1. oxygen vacancy in amorphous mixed In–Ga oxide, metal ratio In:Ga = 1:1, O coordination 3 In + 1 Ga, mean of 7 sites: HSE06 (remark: a learned potential made the glass; not checked against measurements; the RPA puts such levels lower in energy; some of its traps are shallow in r2SCAN, and may ionise in a larger cell) transition level below conduction band (+2/0) -0.33 eV, transition level below conduction band (+2/0, with both charges kept at one site) -0.03 eV
2. N dopant at the O site of amorphous In-Zn-O with cation ratio In:Zn = 1:3, fourfold oxygen site, bonds of 1.93, 1.96 and 2.19 Å to Zn and 2.17 Å to In before defect formation: r2SCAN (remark: a learned potential made the glass; not checked against measurements, and a related check on crystals missed; a single hole may be bound too weakly; one site in one model) transition level below conduction band (+1/0) 0.24 eV, transition level below conduction band (0/-1) 0.25 eV, transition level above valence band (+1/0) 0.70 eV, transition level above valence band (0/-1) 0.69 eV
3. O-site N dopant in amorphous InGaZnO (In/Ga/Zn = 2/3/1), oxygen site, original nearest neighbors: Ga 1.98 Å, In 2.14 Å, In 2.20 Å, In 2.28 Å: HSE06 (relaxed in HSE06) (remark: a learned potential made the glass; not checked against measurements, and a related check on crystals missed; the RPA puts such levels lower in energy; one site in one model) transition level below conduction band (+1/-1) 0.87 eV
4. O-site N dopant in low-density a-InGaZnO4 (4.75 g/cc), O site originally coordinated by two Ga (1.84, 2.02 Å), one In (2.25 Å) and one Zn (2.35 Å): DD-PBE0 (remark: a learned potential made the glass; not checked against measurements, and a related check on crystals missed; one site in one model) transition level below conduction band (+1/-1) 1.52 eV, transition level above valence band (+1/-1) 2.58 eV
5. interstitial O in amorphous In-Ga-Zn oxide (In:Ga:Zn = 3:1:2), at a site where it rests at charge 0 as a peroxide ion, with O bonded to Zn at 2.02 Å, and O bonded to Zn at 1.93 Å, Ga at 1.98 Å, In at 2.39 Å: HSE06 (relaxed in HSE06) (remark: a learned potential made the glass; not checked against measurements, and a related check on crystals missed; one site in one model) transition level below conduction band (0/-1) 0.72 eV, transition level below conduction band (-1/-2) 0.98 eV, transition level above valence band (0/-2) 1.40 eV, transition level above valence band (0/-1) 1.53 eV, transition level above valence band (-1/-2) 1.27 eV
6. O-site N dopant in amorphous InGaZnO (In/Ga/Zn = 1/4/1), O site originally coordinated by two Ga at 1.83 and 1.87 Å and one In at 2.25 Å: HSE06 (relaxed in HSE06) (remark: a learned potential made the glass; not checked against measurements, and a related check on crystals missed; one site in one model) transition level below conduction band (+1/0) 1.65 eV, transition level below conduction band (0/-1) 0.88 eV, transition level above valence band (+1/-1) 1.99 eV, transition level above valence band (+1/0) 1.60 eV, transition level above valence band (0/-1) 2.37 eV
7. interstitial H in amorphous In-Ga-Zn oxide (In:Ga:Zn = 2:1:1), 171-atom sample no. 2: HISS (remark: a learned potential made the glass; not checked against measurements) transition level below conduction band (+1/-1, between each charge's most stable site, counting only the hydride at -1) -0.56 eV, transition level below conduction band (+1/-1, between each charge's most stable site) -0.08 eV
8. N dopant at the O site of amorphous In-Zn-O with cation ratio In:Zn = 1:5, O site, first-shell Zn at 1.94, 1.96, 1.96 and 2.03 Å in the undefected cell: HSE06 (relaxed in HSE06) (remark: a learned potential made the glass; not checked against measurements, and a related check on crystals missed; one site in one model) transition level below conduction band (+1/0) 0.80 eV, transition level below conduction band (0/-1) 0.84 eV, transition level above valence band (+1/-1) 1.40 eV, transition level above valence band (+1/0) 1.42 eV, transition level above valence band (0/-1) 1.38 eV
9. complex of substitutional O_B and a neighboring H adatom in an isolated h-BN monolayer: rev-vdW-DF2 (remark: the same atoms are lower as another defect; the conduction band edge is a weakly bound state; such values missed their lab check) transition level below conduction band (+1/0) 4.91 eV, transition level below conduction band (0/-1) 1.08 eV
10. N on O's site in amorphous In-Ga-Zn oxide (In:Ga:Zn = 1:3:2), at an O site originally bonded to Ga at 1.84 Å, Zn at 1.88 Å, In at 2.22 Å: DD-PBE0 (remark: a learned potential made the glass; not checked against measurements, and a related check on crystals missed; one site in one model) transition level below conduction band (+1/-1) 2.05 eV, transition level above valence band (+1/-1) 2.02 eV
11. interstitial O in amorphous Ga2O3, at a site where it rests at charge 0 as a peroxide ion, with O bonded to Ga at 1.89 Å, Ga at 2.02 Å, and O bonded to Ga at 1.88 Å, Ga at 2.05 Å: DD-PBE0 (remark: a learned potential made the glass; not checked against measurements, and a related check on crystals missed; a single hole may be bound too weakly; one site in one model) transition level below conduction band (0/-1) 1.70 eV, transition level below conduction band (-1/-2) 2.85 eV, transition level above valence band (0/-1) 3.03 eV, transition level above valence band (-1/-2) 1.88 eV
12. O-site F dopant in amorphous InGaZnO (In/Ga/Zn = 5/1/6), first shell of the O site before the defect is introduced: Ga at 1.82 Å, In at 2.15 and 2.16 Å: HISS (remark: a learned potential made the glass; not checked against measurements; one site in one model; may include the glass's own relaxation) transition level below conduction band (+1/-1) -1.05 eV
13. interstitial H in amorphous In-Ga-Zn oxide (In:Ga:Zn = 2:1:3), 162-atom sample no. 4: r2SCAN (remark: a learned potential made the glass; not checked against measurements; the RPA puts such levels lower in energy; the trap may ionise in a larger cell) transition level below conduction band (+1/-1, between each charge's most stable site) -0.89 eV
14. O-site N dopant in amorphous InGaZnO (In/Ga/Zn = 1/2/1), first shell of the O site before the defect is introduced: Ga at 1.86 Å, In at 2.06 and 2.16 Å: HSE06 (remark: a learned potential made the glass; not checked against measurements, and a related check on crystals missed; a single hole may be bound too weakly; one site in one model; may include the glass's own relaxation) transition level below conduction band (+1/0) 1.06 eV, transition level below conduction band (0/-1) 0.72 eV, transition level above valence band (+1/0) 1.64 eV, transition level above valence band (0/-1) 1.98 eV